An ordered monolayer of the alkyne C12H5F17 (Si-H* + R-C≡CH → Si-CH=CHR*, R = 1H,1H,2H,2H-perfluorodecyl) on H–Si(110) (one H on each surface Si) (3.19 molecules per nm², 2 per cell) was studied in rev-vdW-DF2, where its number of gauche bonds in the tails equals 0 per cell, its mean number of bonds to the surface equals 1 per molecule and its mean bond length from the molecule's C to the surface's Si equals 1.88 Å.
The recoil ejection of Hf from the surface of non-crystalline HfO₂ bearing 6.7 OH nm⁻², then with Cl in place of OH at 3.3 nm⁻² (kick along the outward normal to the Hf atom, which has 5 Hf-O and 2 Hf-Cl bonds to the surface and lies 3.39 Å below the highest atom, 1.19 nm² cell at 0 K) was studied in r2SCAN molecular dynamics (remark: not checked against measurements; may be off, as the trajectory didn't conserve energy well; may be lower, as a weaker kick's trajectory was cut short; it passes close to another atom; a learned potential made the glass), where its threshold recoil energy (at which the Hf leaves as HfCl2(OH)2) equals 15.2 eV.
Within harmonic transition-state theory on r2SCAN+rVV10//rev-vdW-DF2, the reaction RuOF4* → RuOF3* + F* on Ru(0001) precovered with 5.9 CH3 per nm² (1.02 nm² cell) (remark: the same calculation in rev-vdW-DF2 missed its lab check on clean surfaces' barriers; the saddle has no imaginary mode on a rigid slab; may be too fast, as any rise to the separated fragments isn't counted) is found to have a log10 of the forward rate constant in s⁻¹ (200 °C) of 8.6, a log10 of the forward rate constant in s⁻¹ (300 °C) of 9.4 and a log10 of the forward rate constant in s⁻¹ (400 °C) of 10.0.
An In atom (bonded to 6 O; 2.60 Å from the defect) at interstitial H (charge -1; as a hydroxyl; nearest metals Ga at 2.3 Å, Ga at 2.6 Å, In at 2.6 Å, In at 2.9 Å and Ga at 3.1 Å) in amorphous In-Ga-O with In:Ga = 1:1 was studied in DFT-r2SCAN (remark: such values missed their lab check, which had only other elements; a learned potential made the glass; metals trap two of the electrons, and in HSE06 such forms are almost never as stable as charge +1; includes a lasting rearrangement of the glass), where its quadrupole coupling C_Q of ¹¹⁵In equals 266 MHz and its field-gradient asymmetry η equals 0.29.
Within PBEsol on rescaled r2SCAN geometries, a free-standing (0001) slab, 0.22 nm thick, of TaSi₂ (tantalum disilicide) (P6₂22) (1 atomic layer) (remark: the relaxation wasn't fully converged) is found to have a density of states at the Fermi level of 2.15 states/(eV atom).
An O atom (bonded to 3 In and 1 Ga at 1.86 to 2.56 Å) in amorphous In-Ga-O with In:Ga = 2:1 (defect-free, quenched sample 3) was studied in DFT-r2SCAN (remark: such values missed their lab check; a learned potential made the glass), where its quadrupole coupling C_Q of ¹⁷O equals 4.19 MHz and its field-gradient asymmetry η equals 0.84.
H₂(ads) on NH-precovered Rh(111) with a NH areal density of 7.9 × 10^14 cm⁻² (1.01 nm² cell) was studied in optB88-vdW//rev-vdW-DF2 (remark: the same calculation in rev-vdW-DF2 missed its lab check on clean surfaces; it may split as it lands; it binds differently on the clean surface), where its change in adsorption energy from the clean surface (positive if weaker) equals 0.27 eV.
a single interstitial Zn atom in a-SiOCN:H with 11% H (charge +1, Fermi level at mid-gap, mean over cells' lowest sites) was studied in r2SCAN+rVV10 on r2SCAN geometries (remark: not checked against measurements; the glass is a bond-switching model), where its solution energy (against bulk Zn) equals 2.14 eV and its solution energy (against a free Zn atom) equals 0.45 eV.
Within PBE0-D3(BJ)//ωB97X-D3(BJ), the gas-phase dissociative ionization e⁻ + CoCp(thf) → Co(thf) + Cp⁺ + 2 e⁻ (thf: tetrahydrofuran) (remark: not checked against measurements) is found to have a thermochemical threshold energy at 0 K of 11.53 eV.
Within G0W0@ωB97X-D3(BJ)//ωB97X-D3(BJ), gaseous Fe(CO)4(PMe3) (name: tetracarbonyl(trimethylphosphine)iron) (remark: not checked against measurements) is found to have a binding energy of occupied level 13 (counted from the highest, with levels of like energy grouped) of 15.8 eV, a binding energy of occupied level 14 (counted from the highest, with levels of like energy grouped) of 16.3 eV, a binding energy of occupied level 15 (counted from the highest, with levels of like energy grouped) of 18.2 eV, a binding energy of occupied level 16 (counted from the highest, with levels of like energy grouped) of 18.6 eV, a binding energy of occupied level 17 (counted from the highest, with levels of like energy grouped) of 19.2 eV and a binding energy of occupied level 18 (counted from the highest, with levels of like energy grouped) of 23.2 eV.
A Ga atom (with a share of the trapped electrons; neighbours O at 1.86, 1.91 and 1.92 Å; nearest metal Zn at 2.41 Å; 1.97 Å from the defect) at an O vacancy (charge 0; the missing O was bonded to 2 In, 1 Ga and 1 Zn; nearest metals Zn at 1.7 Å, Ga at 2.0 Å, In at 2.4 Å, In at 2.6 Å and Ga at 3.2 Å) in amorphous 4:1:1 indium-gallium-zinc oxide was studied in DFT-r2SCAN (remark: such values missed their lab check; a learned potential made the glass), where its quadrupole coupling C_Q of ⁷¹Ga equals -19.0 MHz and its field-gradient asymmetry η equals 0.64.
Within rev-vdW-DF2, B in place of one Ni atom 1.4 Å below the Al-terminated NiAl(100) surface (B relaxes off the site) (remark: this method missed its lab check on pure metals; the clean slab may be magnetic) is found to have a substitution energy (B taken from gaseous BH3 minus 3/2 H2, Ni returned to ferromagnetic solid Ni) of 0.05 eV.
Within r2SCAN ΔSCF, a Ga atom (with a share of the trapped electrons; neighbours O at 1.85, 1.97 and 2.01 Å; nearest metal Ga at 2.51 Å; 1.44 Å from the defect) at an O vacancy (charge 0; the missing O was bonded to 3 Ga; nearest metals Ga at 1.3 Å, Ga at 1.4 Å, Ga at 3.0 Å, Ga at 3.2 Å and Ga at 3.5 Å) in amorphous Ga-Zn-O with Ga:Zn = 5:1 (remark: not checked against measurements; a learned potential made the glass; includes a lasting rearrangement of the glass) is found to have a core-level Ga 2p binding-energy shift (relative to its element's mean in the defect-free film) of -0.07 eV.
BF3 adsorbed on GaN(0001), with NH2 on three in four of the top Ga atoms and NH3 on the rest (coverage 0.95 per nm², intact) was studied in r2SCAN+rVV10 (remark: the slab has an unscreened polarization field), where its deformation energy of the surface equals 0.81 eV, its deformation energy of the adsorbate equals 1.73 eV, its interaction energy of the deformed adsorbate and surface equals -3.76 eV, its nonlocal dispersion term of the adsorption energy equals -0.21 eV, its zero-point energy change on adsorption equals 0.03 eV and its highest harmonic wavenumber of the adsorbate equals 1125 cm-1.
Bi on S's site in stibnite Sb2S3 (Pnma) (on the 4c site with 3 Sb neighbours at a mean 2.75 Å, in the growth that favours it most, with chemical potentials relative to the elements of -0.34 eV for Bi and -0.53 eV for S) was studied in r2SCAN+rVV10 with HSE06 band edges (remark: an unsure finite-size correction; not checked against measurements), where its formation energy with Fermi level at valence band top (charge +7) equals -1.99 eV.
Within r2SCAN+rVV10, Zr(NEtMe)4 adsorbed on fluorinated bixbyite In2O3(111), with 3.4 bridging F per nm² (coverage 0.56 per nm², intact) (remark: a bond of the surface opens) is found to have a net Bader charge on the adsorbate of 0.28 e and a vacuum level shift on adsorption of -0.96 eV.
an isolated Zn adatom on the bare InAs(110) surface was studied in HSE06+D3(BJ)//r2SCAN+rVV10 (remark: the same calculation in r2SCAN+rVV10 missed its lab check on metal adatoms), where its adsorption energy from the free atom (negative if bound) equals -0.950 eV.
Within DFT-r2SCAN, the (C_O–Zr_Ga) defect complex in monoclinic gallium oxide (charge -1, on the Ga site with 6 O at 1.94 to 2.08 Å and the O site with 4 Ga at 1.87 to 2.08 Å) (remark: such values missed their lab check) is found to have an initial-state O 1s binding-energy shift from the perfect crystal (one atom 2.2 Å from the defect's centre) of -0.45 eV, an initial-state O 1s binding-energy shift from the perfect crystal (one atom 2.3 Å from the defect's centre) of -0.87 eV, an initial-state O 1s binding-energy shift from the perfect crystal (one atom 2.4 Å from the defect's centre) of -0.24 eV, an initial-state O 1s binding-energy shift from the perfect crystal (one atom 2.6 Å from the defect's centre) of -0.47 eV, an initial-state O 1s binding-energy shift from the perfect crystal (one atom 3.1 Å from the defect's centre, the lower in value of 2 sorts there) of -0.97 eV and an initial-state O 1s binding-energy shift from the perfect crystal (one atom 3.1 Å from the defect's centre, the higher in value of 2 sorts there) of -0.50 eV.
H atom transfer from adsorbed AlHCl₂ to the Al-terminated Ni₂Al₃(10-11) surface, leaving AlCl₂* was studied in r2SCAN+rVV10//rev-vdW-DF2 (remark: the same calculation in rev-vdW-DF2 missed its lab check), where its activation barrier from the adsorbed reactant equals 0.56 eV and its energy of the transition state relative to the gas-phase reactant equals -1.95 eV.
A neutral Si atom on Sb's site in clean (110) face of AlSb (1.61 nm² cell) was studied in r2SCAN+rVV10 (remark: this method missed its lab check), where its segregation energy from the sixth atomic layer to the top atomic layer (negative if favourable) equals 0.04 eV, its segregation energy from the sixth atomic layer to the second atomic layer (negative if favourable) equals -0.06 eV, its segregation energy from the sixth atomic layer to the third atomic layer (negative if favourable) equals 0.04 eV and its segregation energy from the sixth atomic layer to the fourth atomic layer (negative if favourable) equals -0.02 eV.
Within PBEsol ΔSCF on r2SCAN+rVV10 geometries, an O atom (in C4H9O; bonded to C, and to Zr of the surface; accepting an H bond from O) of reacted tBuOH (split into C4H9O (on Zr) and H (on O)) on bare m-ZrO₂(-111) surface (coverage 0.75 per nm²) (remark: not checked against measurements; other products may be lower) is found to have a core-level O 1s binding-energy shift (relative to O bonded to H and C in gaseous tBuOH) of -2.47 eV.
Within r2SCAN on r2SCAN+rVV10 geometries, a surface Si atom (bonded to Cl and 2 Ge, and to N of the adsorbate; 1.9 Å below the adsorbate-free surface's top heavy atom) beside reacted NF3 (split into FN (on Ge and Si), F (on Si) and F (on Ge)) on Si₀.₅Ge₀.₅(100)-(2×1):Cl with one Cl per dimer atom (coverage 0.82 per nm²) (remark: one random arrangement of the alloy; other products may be lower) is found to have a Bader charge of Si (ground state) of 1.75 e and a Bader charge of Si (with the core hole, counting its charge) of 1.05 e.
the gas-phase protolysis RuCp2 + CH3SH → Ru(CH3S)Cp + CpH was studied in transition-state theory with Eckart tunneling on r2SCAN-D4//ωB97X-D3(BJ) (remark: the same calculation in ωB97M-V missed its lab check on rates; part of the path wasn't followed, so the barrier may be higher), where its log10 of the rate constant in cm³ molecule⁻¹ s⁻¹ (100 °C, high-pressure limit) equals -35.1, its log10 of the rate constant in cm³ molecule⁻¹ s⁻¹ (200 °C, high-pressure limit) equals -29.3, its log10 of the rate constant in cm³ molecule⁻¹ s⁻¹ (300 °C, high-pressure limit) equals -25.9 and its log10 of the rate constant in cm³ molecule⁻¹ s⁻¹ (400 °C, high-pressure limit) equals -23.8.
GaAlAs2 (P-4m2) with Te on 1.56% of the As sites (3.4×10²⁰ cm⁻³) (ordered alloy, periodic array of neutral dopants, at the undoped r2SCAN lattice, site symmetry mm2) was studied in DFT-r2SCAN (remark: not checked against measurements), where its mean nearest-neighbor distance of Te equals 2.682 Å, its shortest nearest-neighbor distance of Te equals 2.667 Å, its longest nearest-neighbor distance of Te equals 2.697 Å, its displacement of Te from the lattice site equals 0.01 Å and its mean nearest-neighbor distance of the replaced atom in the undoped host equals 2.457 Å.
Within r2SCAN on HSE06 geometries, the Au_Mg defect in B1 magnesium oxide (charge 0, spin 1/2, about D4h symmetry) is found to have a net spin on all the Au atoms of 0.52 electrons, a net spin on all the Mg atoms of 0.01 electrons and a net spin on all the O atoms of 0.47 electrons.
The reaction O-WF5* + tBuOH → O-WF4(OtBu)* + HF (co-reactant's ligand exchange; following O-H* + WF6 → O-WF5* + HF; the grafted W is bonded to one O of the surface) on α-cristobalite SiO2(101) with 4.9 single silanols per nm² (1.63 nm² cell) was studied in r2SCAN+rVV10, where its H-F distance at the transition state (a bond that the reaction forms) equals 1.06 Å, its W-O distance at the transition state (a bond that the reaction forms) equals 1.96 Å, its O-H distance at the transition state (a bond that the reaction breaks) equals 1.32 Å, its W-F distance at the transition state (a bond that the reaction breaks) equals 2.29 Å and its lower bound on the transition state's imaginary frequency equals 328 cm-1.
The reaction Se-Se + HCl → Se-Cl + H-Se of one molecule with one Se-Se bond in amorphous As2Se3 (at the bond with the lowest transition state found) was studied in PBE0-D3(BJ) on r2SCAN+rVV10 geometries (remark: barely checked against measurements; a learned potential made the glass; probably about 0.2 eV too low, to judge by coupled cluster on molecules), where its activation barrier (from the molecule's lowest state beside the bond) equals 0.67 eV.
The etch step *Zn + *OH + HI(g) → *Zn-I + H2O(g) (HI turning OH into H2O) on hydroxylated wurtzite ZnO(0001) (5.6 nm⁻² bridging OH) (1.08 nm² cell) was studied in r2SCAN+rVV10 (remark: not checked against measurements; a better way to the gas may need less; the polar slab has an unscreened field), where its desorption energy of the gaseous product equals 1.16 eV.
Within rev-vdW-DF2, the band of the antisymmetric N-H stretch of NH2 bonded to two Ir (2 modes per cell) at the reacting site after the step N2H4 → NH2* + NH2* (N2H4 dissociates at its N-N bond) on Ir(111) with no preadsorbed species (1.0 nm² cell) (remark: not checked against measurements; the product may have lower forms) is found to have an infrared intensity (per cell, field normal to the surface) of 0.0 km/mol.
Atomic boron adsorbed on the (110) surface of Mo (molybdenum) (Im-3m) (unreconstructed, with the step along [1-11], on the vicinal (5 4 -1) surface with terraces 11.5 Å wide, one B per 8.1 Å of step, with B at the step, bonded to 2 Mo of the step's foot, 1 Mo of the terrace and 1 Mo of the step's edge) was studied in DFT-PBEsol (remark: converged only to about 0.04 eV), where its change in the work function from the clean surface's equals 0.08 eV.
A Ga atom (bonded to 4 O; 3.38 Å from the defect) at interstitial H (charge -1; as H on metal; nearest metals Ga at 1.6 Å, Zn at 2.1 Å, Ga at 2.9 Å, Zn at 3.0 Å and Zn at 3.3 Å) in amorphous Ga-Zn-O with Ga:Zn = 1:1 was studied in LAK on r2SCAN geometries (remark: such values missed their lab check; a learned potential made the glass; usually not the lowest form at this charge), where its quadrupole coupling C_Q of ⁷¹Ga equals 21.5 MHz.
a first-layer C_Si antisite with one dangling bond and three C nearest neighbors close to the SiO₂ interface on the polar surfaces of 4H-SiC (model 4) (0.9 Å into the 4H-SiC from interface 1, the Si face, (0001), of 4H-SiC against SiO2, total charge -1, reaction: C-H → bare C + H in a nearby bond) was studied in DFT-r2SCAN (remark: one path at one site in one model; the bonds that change differ from those named; the products have a lower arrangement; the same calculation in HSE06 missed its lab check), where its energy of the final state relative to the neutral passivated site alone and an electron at the conduction edge of 4H-SiC equals 3.68 eV.